DFT results

According to r²SCAN, MgZnO2 (Pna21) has a powder SHG coefficient of 2.48 pm/V, a d_max for E(2ω) ∥ E(ω) of 5.64 pm/V and a Miller's rule coefficient Δ of 0.184 pm/V. According to r²SCAN, trigonal O6SnSrTe (No. 149) has a powder SHG coefficient of 0.34 pm/V, a d_max for E(2ω) ∥ E(ω) of 0.50 pm/V and a Miller's rule coefficient Δ of 0.031 pm/V. At the r²SCAN level, LaTaN3 (Cm) shows a powder SHG coefficient of 36.0 pm/V, a d_max for E(2ω) ∥ E(ω) of 67.9 pm/V and a Miller's rule coefficient Δ of 0.072 pm/V. At the r²SCAN level, Cd3BeTe4 (P-43m) shows a powder SHG coefficient of 36.0 pm/V, a d_max for E(2ω) ∥ E(ω) of 49.2 pm/V, a refractive index of 2.723 and a Miller's rule coefficient Δ of 0.136 pm/V. According to r²SCAN, tetragonal Cu2GaInS4 (No. 82) has a powder SHG coefficient of 19.9 pm/V, a d_max for E(2ω) ∥ E(ω) of 27.3 pm/V and a Miller's rule coefficient Δ of 0.061 pm/V. At the r²SCAN level, monoclinic As2NaO7Sc (No. 5) shows a powder SHG coefficient of 1.10 pm/V, a d_max for E(2ω) ∥ E(ω) of 1.79 pm/V and a Miller's rule coefficient Δ of 0.113 pm/V. At the r²SCAN level, SnO (Pmn21) shows a powder SHG coefficient of 9.09 pm/V, a d_max for E(2ω) ∥ E(ω) of 16.1 pm/V and a Miller's rule coefficient Δ of 0.060 pm/V. At the r²SCAN level, tetragonal F6KNb (No. 132) shows a powder SHG coefficient of 0.00 pm/V and a d_max for E(2ω) ∥ E(ω) of 0.00 pm/V.